Simulation summary

DFT (PBEsol) gives β-Zn2V2O7 (C2/m) (-4.5% biaxial strain in the (001) plane, other dimensions held) (remark: doubtful: it relaxed to a cell whose proportions differ from the given one's by over 8%) an electron effective mass of 1.30 m₀.
SOGGA11-X gives Mg2Cd2S2TeSe (Pm) a calculated band gap of 3.90 eV.
AM05 gives Sr3Al3Si2SbO14 (P321, no. 150) a calculated min. direct gap of 4.229 eV.
PET-OMat-S (machine-learned potential) gives hafnium zirconium platinum antimonide (Hf3Zr3PtSb2) (P-62m, no. 189) (under biaxial strain of -0.5% in the (11-20) plane) a V/N of 21.7 Å^3/atom.
r²SCAN+D3(BJ) predicts that Hf2PtS2Se4 (Cm, no. 8) (-1% axial strain in the [001] direction) has a strain energy per atom of 0.180 meV per atom and a uniaxial stress (tension positive) of -0.201 GPa.
r2SCAN meta-GGA predicts that Cu2CaSiSSe3 (Cm) has a transverse sound velocity vt of the polycrystalline aggregate of 2.007 km s⁻¹ and a ΘD (elastic) of 240.1 K.
HSE06 hybrid DFT predicts that strontium vanadium fluoride (SrVF6) (R-3m, no. 166) (opposite spins on successive (0001) layers) has a calculated band gap of 3.35 eV.
PBE0 gives cesium lead bromide (Cs2PbBr4) (C2/m, no. 12) a calculated min. direct gap of 4.588 eV.